- Ni(CH2CHCH) adspecies on the Al termination of NiAl(100): rev-vdW-DF2 shortest bond from adsorbate Ni to surface Al 2.34 Å, shortest bond from adsorbate Ni to surface Ni 2.66 Å, shortest bond from adsorbate C to surface Al 2.01 Å, longest Ni-C bond length within the adsorbate 2.12 Å, longest C-H bond length within the adsorbate 1.11 Å, longest C-C bond length within the adsorbate 1.47 Å